DFT-r2SCAN gives Ba2AlTaO6 (space group Fm-3m) (+0.5% uniaxial deformation along [001]) (remark: without LO-TO splitting) an ω_max(Γ) of 783 1/cm. DFT-PBEsol gives CuSc2O (space group R3m) an enthalpy of formation of -1.5 eV/atom. DFT-PBEsol gives InGaSc4N6 (space group Cm) a compression modulus of 161 GPa. HSEsol predicts that In2GaBAs4 (space group Pmm2) has a cell volume per atom of 22 Å3/atom.